DFT results

Q: What does r2SCAN ΔSCF on r2SCAN+rVV10 geometries give for a C atom (in C7H9MgO3; bonded to H and 2 C; C-C 1.37 to 1.44 Å) of the adsorbed product of the step O-Mg(EtCp)* + O3 → O-Mg(EtCpO3)* (earlier: Mg(EtCp)2 binds at O-H and loses EtCp as EtCpH) on SiO2(101) (α-cristobalite, single SiOH: 4.9 nm⁻²) (adsorbate coverage of 0.61 per nm²) (remark: its lab check passed, but had no case like this; the product may have lower forms)?
A: The core-level C 1s binding energy (from the vacuum level of the adsorbate-free surface, calibrated to one measured line) is 290.04 eV.

Task: estimate the HSE06 ΔSCF on r2SCAN+rVV10 geometries result for a C atom (bonded to 3 H and In; 1.3 Å above the adsorbate-free surface's top heavy atom) of intact adsorbed InMe3 on hydroxylated monoclinic ZrO2(-111) surface (4.5 bridging OH/nm²) (adsorbate coverage of 0.75 per nm²) (remark: its lab check passed, but had no case like this; a bond of the surface opens).
Answer: core-level C 1s binding energy (from the vacuum level of the adsorbate-free surface, calibrated to one measured line) 288.10 eV

Q: What does RPBE ΔSCF on r2SCAN+rVV10 geometries give for a C atom (in a molecule with no bond to the surface; bonded to 3 H and Si; C-Si 1.86 Å; one of 2 alike) of intact adsorbed SiMe3(OEt) on Ru(0001) surface with a 1/4 ML p(2×2) oxygen adlayer in hcp hollow sites (adsorbate coverage of 0.99 per nm²) (remark: its lab check passed, but had no case like this; the hole is probably overscreened in this small cell)?
A: The core-level C 1s binding energy (from the Fermi level, calibrated to one measured line) is 284.57 eV.

Q: What does r2SCAN ΔSCF on r2SCAN+rVV10 geometries give for a C atom (in a molecule with no bond to the surface; bonded to 2 H, C and P) of intact adsorbed BuPO3H2 on hydroxylated α-Al2O3 (0001) facet with bridge-bonded OH at a surface concentration of 15.3/nm² (adsorbate coverage of 0.73 per nm²) (remark: its lab check passed, but had no case like this)?
A: The core-level C 1s binding energy (from the vacuum level of the adsorbate-free surface, calibrated to one measured line) is 289.55 eV.

Task: estimate the PBEsol ΔSCF on r2SCAN+rVV10 geometries result for a C atom (in C3H9Si; bonded to 3 H and Si; C-Si 1.88 Å) of reacted SiMe3Cl (split into C3H9Si (on N) and Cl (on Si)) on bare (10-10)-oriented β-Si3N4 surface (adsorbate coverage of 0.76 per nm²) (remark: its lab check passed, but had no case like this; other products may be lower).
Answer: core-level C 1s binding energy (from the vacuum level of the adsorbate-free surface, calibrated to one measured line) 289.58 eV

Q: What does PBEsol ΔSCF on r2SCAN+rVV10 geometries give for a C atom (bonded to 2 H, N and C; one of 4 alike) of intact adsorbed Hf(NEtMe)4 on Si(100)-(2×1), with one OH and one H on each dimer, and every OH on the same side of the row (coverage 0.42 per nm²) (remark: its lab check passed, but had no case like this; the surface is metastable, as it has a lower form; at best metastable, as a reacted form is lower)?
A: The core-level C 1s binding energy (from the vacuum level of the adsorbate-free surface, calibrated to one measured line) is 290.08 eV.

Task: estimate the r2SCAN ΔSCF on r2SCAN+rVV10 geometries result for a C atom (in C4H10N; bonded to 2 H, N and C; one of 2 alike) of the adsorbed product of the step SiH2(NEt2)2 → SiH2(NEt2)* + NEt2* on bare wurtzite ZnO(10-10) (coverage 0.75 per nm²) (remark: its lab check passed, but had no case like this; the product may have lower forms).
Answer: core-level C 1s binding energy (from the vacuum level of the adsorbate-free surface, calibrated to one measured line) 290.19 eV

Q: What does PBEsol ΔSCF on r2SCAN+rVV10 geometries give for a C atom (bonded to H, 2 C and Ru; one of 9 alike) of intact adsorbed RuCp2 on adsorbate-free Ge(100) with buckled Ge-Ge dimers in a p(2×2) arrangement (adsorbate coverage of 0.78 per nm²) (remark: its lab check passed, but had no case like this; partly dissociated, with a bond stretched by over 18%)?
A: The core-level C 1s binding energy (from the vacuum level of the adsorbate-free surface, calibrated to one measured line) is 289.73 eV.